First-principles data

r2SCAN meta-GGA predicts that Ag$_{4}$F$_{13}$Ga$_{2}$Mg$_{2}$O [Pm] (middle pair) has a total magnetic moment per cell of 2 μ_B, a largest on-site spin moment of 0.452 μ_B and an E$_{int}$ of the pair (< 0 for attraction) of -0.106 eV.